[LAK on r²SCAN geometries] amorphous InGaZnO4 (cooled at 3 K/ps), Zn atom (bonded to 4 O at 1.89 to 2.06 Å) (the lower in coupling of 2 such), defect-free, quenched sample 4 (remark: such values missed their lab check; a learned potential made the glass): ⁶⁷Zn NMR quadrupolar coupling parameter C_Q = -21.8 MHz